Calculated properties

Hg$_4$ZnTe$_5$ (space group I-4m2) | MACE-MPA-0+D3(BJ) (machine-learned potential) | elastic constant C44 20.69 GPa | Poisson's ratio (Hill average) 0.351 | longitudinal speed of sound in a polycrystal 2.841 km/s | transverse speed of sound in a polycrystal 1.363 km/s | elastic Debye temperature 140.9 K
Si$_2$SnC (space group P31m) | DFT (PBEsol) | elastic constant C44 58.33 GPa | highest zone-centre vibration of the computed cell 833.6 cm⁻¹ | Poisson's ratio (Hill average) 0.241 | longitudinal speed of sound in a polycrystal 6.707 km/s | transverse speed of sound in a polycrystal 3.917 km/s | elastic Debye temperature 501.1 K
SrZrO$_2$ (space group R3m) | MACE-MPA-0 (machine-learned potential) | elastic constant C44 31.80 GPa | Poisson's ratio (Hill average) 0.353 | longitudinal speed of sound in a polycrystal 5.367 km/s | transverse speed of sound in a polycrystal 2.557 km/s | elastic Debye temperature 326.0 K
BaCuCoAs$_2$ (space group I-4m2) | PET-OMat-S (machine-learned potential) | elastic constant C44 33.28 GPa